When RhPtAuIn (Pmmm) is calculated with r2SCAN, the elastic constant C44 is 60.0 GPa, the elastic constant C55 is 76.3 GPa and the elastic constant C66 is 81.5 GPa.
We ran r²SCAN+U on CaNi2O3(O2) (Pmmn) and found that its Pugh's ratio B/G is 2.55, its longitudinal wave speed cL is 6.29 km s⁻¹, its shear wave velocity is 3.19 km s⁻¹, its Debye sound velocity vD is 3.57 km s⁻¹, its θD is 454 K and its minimum lattice thermal conductivity is 1.3 W m-1 K-1.